α-Al2O3 (R-3c), Ta interstitial, charge 0, spin 1/2, about C1 symmetry, nucleus: O with 3 Al at 1.81 to 1.93 Å and 1 Ta at 2.18 Å, 2.18 Å from the atom with the most spin by HSE06 -> ¹⁷O A-tensor eigenvalue of smallest magnitude 3.67 MHz, ¹⁷O principal hyperfine coupling constant (middle by magnitude) 5.43 MHz, ¹⁷O HFC principal value Aii (greatest in magnitude) -10.8 MHz, core-polarization contribution to the ¹⁷O isotropic hyperfine coupling constant 2.78 MHz